Computed values

Formula; Space group; Case; Functional; Remark; Result
Mn3B2; #127; -; GGA-PBEsol; -; "density of states within about 0.4 eV of the Fermi energy 0.889 states/eV per atom; spin polarization near the Fermi level 29.78 %; maximum atom-resolved spin moment 1.334 Bohr magnetons"
In4AlN2As3; #8; Si_{In} (next to 4 As), 1 in 12; HSE; -; density of states within about 0.4 eV of the Fermi energy 0.069 states/eV per atom
Mn2RuZnN; P4/mmm; -; r²SCAN; -; "density of states within about 0.4 eV of the Fermi energy 0.547 states/eV per atom; maximum atom-resolved spin moment 3.179 Bohr magnetons"
WCo4Al; P-3m1; (10-10) surface, 12.0 Å film; HSE; doubtful: it includes the strain energy of another functional's geometry; surface energy σ 1.88 J m-2
ScGaN2(010) surface; #8; 5.1 Å film; HISS; -; ionization potential (IP) 5.27 eV
Zr2NbCN2; P-3m1; (11-20) surface, 9.6 Å film; r²SCAN; -; "average nearest-neighbour interatomic distance 2.161 Å; distance between the top and bottom atomic planes of the slab 8.177 Å; smallest interatomic separation 2.050 Å"
Ca6SnSiO2; #123; -; AM05; -; volume 21.2 Å³ per atom
HfSn2S3Se3; R3; -; HSE06+D3; -; volume 25.2 Å³ per atom
NaSr2Ta3O9; #164; neutral Na_{Sr}, 30-atom cell; GGA-PBEsol; -; density of states within about 0.4 eV of the Fermi energy 0.171 states/eV per atom
Nb5V(010) surface; #12; 6.8 Å film; HSE12s; -; computed energy gap 0.00 eV
alpha-iron disilicide; -; Ta_{Fe}, 1 in 8; r²SCAN; -; density of states within about 0.4 eV of the Fermi energy 0.379 states/eV per atom
Y3MgZnGa; #8; -; LDA; doubtful: it includes the strain energy of another functional's geometry; ΔE_mix vs. P-3m1 Y3Zn2Ga and P-3m1 Y3Mg2Ga -12.71 meV atom⁻¹
RbAgO2(100) surface; #63; 11.6 Å film; HSE; -; ionization potential (IP) 4.92 eV
WRuNiSi3(11-20) surface; #160; 5.8 Å film; HSE; doubtful: this k-mesh is coarse for a metal; WF 4.63 eV
BSi2P(110) surface; #122; 8.8 Å film; r²SCAN; -; "average nearest-neighbour interatomic distance 2.025 Å; distance between the top and bottom atomic planes of the slab 7.415 Å; smallest interatomic separation 1.893 Å"
Au3Ag2Zn2(001) surface; #12; 12.6 Å film; MACE-MPA-0 (machine-learned potential); -; surface energy σ 0.89 J m-2
BeZn2Se3; #156; -; HSE; -; "elastic constant C44 30.38 GPa; Hill-averaged Poisson ratio 0.282; longitudinal wave velocity of the polycrystalline aggregate 4.771 km s⁻¹; aggregate shear-wave velocity VS 2.629 km s⁻¹; Debye temperature from elastic wave velocities 315.6 K"
Cd3CoO4; #221; -; GGA-PBEsol; not the ground state; bulk modulus 156 GPa
Cd2GeAs4; #62; -; MN12-SX; -; "computed widest DOS gap near the Fermi level EF 0.569 eV; computed energy of the lowest unoccupied state relative to the highest occupied state 0.569 eV"
Al3B2As5; #119; Ga_{B}, 1 in 10; GGA-PBEsol; -; ΔE_sub -1.36 eV
dicalcium cuprate (Ca2CuO3); #71; Zr_{Ca}, 1 in 10; HSE; -; density of states within about 0.4 eV of the Fermi energy 0.136 states/eV per atom
Nb2Co2In; P4/mbm; -; GGA-PBEsol; -; bulk modulus 195 GPa
Si2OSe3; C2/m; -; HSE06+D3; -; computed energy gap 3.19 eV
In4Cu4Bi3Sb; #215; -; r²SCAN; -; volume 23.3 Å³ per atom